Computed values

Na₃Np₂PuSe₆ (No. 12) was studied in r2SCAN+rVV10, where its mean net atomic charge of Na from Bader analysis equals 0.86 e, its mean net atomic charge of Np from Bader analysis equals 1.79 e, its mean net atomic charge of Pu from Bader analysis equals 1.69 e and its mean net atomic charge of Se from Bader analysis equals -1.31 e.
Co2FeSnO6 (R3) was studied in HSE06, where its theoretical minimum direct band gap equals 3.32 eV and its theoretical band-gap energy (incl. SOC) equals 3.00 eV.
MgHf₃Ru₄ (No. 123) was studied in r2SCAN, where its plasma energy equals 5.17 eV, its square root of the mean-square Fermi velocity equals 6.46 ×10⁵ m/s, its interconnect figure of merit ρλ equals 12.5 ×10⁻¹⁶ Ω m², its minimum unscreened plasma frequency equals 5.07 eV, its maximum plasma energy ħω_p equals 5.35 eV and its resistivity scaling figure of merit ρλ for the best axis equals 11.0 ×10⁻¹⁶ Ω m².
FrBCl₄ (No. 31) was studied in HSE06, where its theoretical band gap equals 6.79 eV.
CdZnTeSe (No. 9) was studied in r2SCAN+rVV10, where its bulk modulus divided by modulus of rigidity equals 2.71, its longitudinal elastic wave velocity (vl) equals 3.74 km s⁻¹, its transverse acoustic velocity equals 1.86 km s⁻¹, its average sound velocity equals 2.09 km s⁻¹, its TD equals 205 K and its minimum phonon thermal conductivity equals 0.45 W/(m·K).
LaMg₃In₂ (No. 71) was studied in r2SCAN, where its lanthanum 5d density of states at the Fermi energy per eV per lanthanum atom equals 0.49, its lanthanum 4f density of states at the Fermi energy per eV per lanthanum atom equals 0.061, its indium 5s density of states at the Fermi energy per eV per indium atom equals 0.020 and its indium 5p density of states at the Fermi energy per eV per indium atom equals 0.23.
Ca₂PbTeO₆ (No. 146) was studied in r2SCAN, where its distance to the convex hull equals 71 meV per atom, its atomisation energy per atom equals 4.73 eV per atom, its density equals 5.71 g/cm³ and its E_form (SOC) equals -2.068 eV per atom.
Zr₂TaRu₅B₂ (No. 127) was studied in r2SCAN, where its electronic density of states N(EF) with SO coupling equals 0.26 per eV per atom and its cohesion energy calculated with SO coupling equals 6.88 eV per atom.
Y₅BiS₄ (No. 12) was studied in HSE06, where its theoretical band gap equals 0.00 eV.
Nb₅Ru₆Ga (No. 12) was studied in r2SCAN, where its EFG Vzz (Ga) equals 1.50 ×10²¹ V/m², its electric field gradient asymmetry η at the gallium nucleus equals 0.68, its Ga quadrupolar coupling constant CQ (absolute value) equals 6.18 MHz and its highest pure quadrupole resonance frequency of gallium equals 3.32 MHz.
Within r2SCAN, BaSrPt₂ (No. 38) is found to have a wavelength of the reflectance dip of 610 nm and a reflectance at the dip of 41 %.
Within r2SCAN+rVV10, NaGdBr₄ (No. 2) is found to have a shortest Gd–Br bond length of 2.76 Å and a shortest Na–Br bond length of 2.91 Å.